Q: What does PBE0-D3(BJ)/SMD//B3LYP-D4 give for the aqueous cleavage of the Si-N bond of Si(NHSiH3)F2-NHSiH3 (a cluster model of silicon nitride) by water (helped by H3PO4) (3 further explicit waters, etchant at 1 mol/L, associative path) (remark: this method missed its lab check)?
A: The ΔG for forming the first intermediate, an adduct, from the separate reactants at 25 °C is 20.9 kJ/mol.

Task: estimate the PBE0-D3(BJ)/SMD//B3LYP-D4 result for the aqueous Ga(OH)2(H2O)-AsH2 + H2SO4 reaction (Ga–As cleavage, GaAs cluster model) (reactants plus 3 explicit H2O, preformed etchant complex conc. 1 M, incoming group attaches to the metal first) (remark: this method missed its lab check; includes the metal's uptake of water; the metal may hold too few waters).
Answer: G(INT1) − G(separated reactants), intact bond, metal with no new group other than water, 25 °C -10.2 kJ/mol

Task: estimate the ωB97M-V/SMD//B3LYP-D4 result for acid hydrolysis of the Ge–O bond in GeF3-OSiH3 (a cluster model of SiGe oxide) with aqueous H3O⁺ (extra explicit waters: 3, etchant: 1 M, mechanism: associative) (remark: this method missed its lab check).
Answer: ΔG for forming the first intermediate, an adduct, from the separate reactants at 25 °C 17.7 kJ/mol, ΔG of TS2 vs. separated reactants (Ge–O formation, 25 °C) 19.8 kJ/mol, relative free energy at 25 °C of the adduct formed as the second intermediate, with the sum of the isolated reactants set to zero -6.4 kJ/mol, relative Gibbs energy of the third transition state (hydrogen transfer, 25 °C, separated reactants = 0) 13.2 kJ/mol, free energy of adduct intermediate IM3 with respect to the isolated reactants at 25 °C -4.5 kJ/mol and free energy of the adduct INT4 relative to the isolated reactants at 25 °C 2.6 kJ/mol

Q: What does PBE0-D3(BJ)/SMD//B3LYP-D4 give for the aqueous cleavage of the Si-As bond of SiF3-AsH2 (a cluster model of arsenic-doped silicon) by F⁻ (extra explicit waters: 3, etchant: 1 M, mechanism: associative) (remark: this method missed its lab check)?
A: The ΔG for forming the first intermediate, an adduct, from the separate reactants at 25 °C is -16.0 kJ/mol, the ΔG of TS2 vs. separated reactants (Si–O formation, 25 °C) is 10.0 kJ/mol, the relative free energy at 25 °C of the adduct formed as the second intermediate, with the sum of the isolated reactants set to zero is 1.9 kJ/mol, the Gibbs free energy at 25 °C of the 3rd activated complex (Si-As bond scission plus 2 hydrogen transfers) minus that of the isolated reactants is 36.2 kJ/mol and the Gibbs free energy of the product complex relative to the separated reactants at 25 °C is -85.7 kJ/mol.